First-principles data

crystal; space group; theory; bulk modulus [GPa]
Li3Hg3Sn; Cmmm; r²SCAN+rVV10; 38
As1 Te1 Y2; R-3m; r²SCAN+rVV10; 75
Cd4 Se5 Zn1; I-4m2; r²SCAN+rVV10; 56
Fe1 Ge1 Mn4; P-6m2; r2SCAN; 99
Cr1 Ge53; F-43m; r2SCAN; 70
Co5 Ga6; Immm; PBEsol; 178
LiAlCl4; P-42c; r2SCAN; 9
Cu1 Sc1 Sn1; P6_3mc; r2SCAN; 93
arsenopyrite-type RhSb2; -; r2SCAN; 114
Fe2 Mn3; R-3m; r2SCAN; 100
Ag2 Se4 Si1 Sr1; I222; r²SCAN+rVV10; 47
Hf2 Nb3 Si4; P4_12_12; r2SCAN; 184